First-principles data

compound; symmetry; system; functional; remark; mean electron effective mass [m_e]
H₂CdGeO₄; Pm, No. 6; -3% biaxial strain parallel to (001), zero out-of-plane strain; PBE+D3(BJ); -; 0.29
Mg₂HgSeTe₂; I4̄m2, No. 119; -; DFT (PBEsol); -; 0.09
CdZn₆O₇; Imm2, No. 44; -; DFT-LDA; -; 0.07
YGaAlN₃; P3m1, No. 156; -; DFT (PBE); -; 0.39
Sr₂CaHf₂O₇; I4mm, No. 107; P = 4.5 GPa; DFT (r2SCAN); -; 0.51
TiGe; P63mc; on the lattice of SnGe; DFT (PBE); -; 1.15
W₃S₅Te; -; two-dimensional (2D) nanosheet; DFT (PBE); doubtful; 0.63
ordered InSe₀.₇₅S₀.₂₅; R3m, No. 160; P = 4 GPa; DFT-LDA; -; 0.06
ZnN4H8Br2; C2/m; +2% biaxial strain in the (001) plane, other dimensions held; DFT (PBEsol); -; 0.58
PbAl₂HfO₆; P4/mmm, No. 123; same cell size and shape as BaAl₂HfO₆; LAK; -; 0.56
TiSiC₂; P3m1, No. 156; -; DFT (PBE); doubtful; 0.80
ordered In₀.₅Ga₀.₂₅Al₀.₂₅N; P3m1, No. 156; -0.8% isotropic strain within the (0001) plane; DFT (PBEsol); -; 0.09
ordered Sc₀.₂₅Ga₀.₂₅Al₀.₅N; Pm, No. 6; -; DFT (PBE); -; 0.32
YNbO₄; P4̄m2, No. 115; -; DFT (PBEsol); doubtful; 0.60
LiTlBr2; P4/mmm; -; DFT (PBE); -; 0.37
TiCl₄; P2/c, No. 13; -; DFT (PBE); doubtful; 4.01
CrO; P4₂/mmc, No. 131; +1.6% biaxial strain parallel to (001), zero out-of-plane strain; DFT (PBEsol); -; 0.68
orthorhombic BaPbO₃; -; -1.5% uniaxial strain parallel to [100]; DFT (r2SCAN); doubtful: the gap is so narrow that the bands may be inverted; 0.52
ordered GaSe₀.₅S₀.₅; P3m1, No. 156; P = 4.5 GPa; r²SCAN+rVV10; -; 0.38
ordered W₀.₅Mo₀.₅Se₁.₇₅Te₀.₂₅; Pm, No. 6; -1.5% isotropic strain within the (100) plane; rev-vdW-DF2; doubtful; 0.53
Ag₂CO₃; C2/m, No. 12; P = 2.5 GPa; DFT (r2SCAN); -; 0.49
ScAlGaN₃; C2/c, No. 15; -; DFT (r2SCAN); -; 0.56
Mg₃Se₂Te; P6₃mc, No. 186; -; DFT (r2SCAN); -; 0.22
zircon (ZrSiO₄); -; -; DFT (r2SCAN); doubtful; 3.21